Calculated properties

crystal, system, theory, remark, result
near-interface H interstitial at Si3N4 on GaN(1-100), "1.3 Å into the amorphous Si3N4 from interface 2, bonded to 1 N at charge +1, bonded to 1 Si at charge -1", HSE06, one site in one model; one charge is only metastable; its depth differs with its charge; this method missed its lab check; includes rebonding, mass-weighted displacement ΔQ between the charge states (+1/-1) 5.7 amu^½ Å
c-BAs, "As_B defect, net spin 0 μB at charge +2 and 1 μB at charge +1", HISS, -, mass-weighted displacement ΔQ between the charge states (+2/+1) 0.79 amu^½ Å; largest displacement of an atom between the charge states (+2/+1) 0.04 Å
Si, "Te_Si-Pt_Si, net spin 0 μB at charge +2 and 1 μB at charge +1", DD-r²SCAN, -, mass-weighted displacement ΔQ between the charge states (+2/+1) 1.93 amu^½ Å; largest displacement of an atom between the charge states (+2/+1) 0.10 Å
zircon-type HfSiO4, "Sn_Hf defect, net spin 1 μB at charge +1 and 0 μB at charge 0", DD-r²SCAN, -, mass-weighted displacement ΔQ between the charge states (+1/0) 3.54 amu^½ Å; largest displacement of an atom between the charge states (+1/0) 0.35 Å